Simulation summary

orthorhombic ordered In0.5Al0.5N in No. 33 by DD-RSH-CAM with spin-orbit coupling -> calculated band gap 3.22 eV; vs measured: In0.5Al0.5N (alloy, wurtzite, P63mc): optical gap 2.56 eV (film, sputtered on sapphire, degenerate n-type 10^20-10^21 cm-3, Burstein-Moss shifted)
orthorhombic Cu2Zn7Se8 in No. 44 by DFT-r2SCAN -> calculated band gap 0.80 eV